formula  system  theory  remark  lower bound on the magnitude of the TS imaginary frequency [cm-1]
α-cristobalite SiO2(101) with a single-silanol surface concentration of 4.9 × 10¹⁴ cm⁻²  reaction O-SiH(NMe2)(OH)* + H2O → O-SiH(OH)2* + HNMe2 (co-reactant's ligand exchange; following O-H* + SiH(NMe2)3 → O-SiH(NMe2)2* + HNMe2 and then O-SiH(NMe2)2* + H2O → O-SiH(NMe2)(OH)* + HNMe2; the grafted Si is bonded to one O of the surface), 1.63 nm² cell  r2SCAN+rVV10  so low a frequency is only rough  165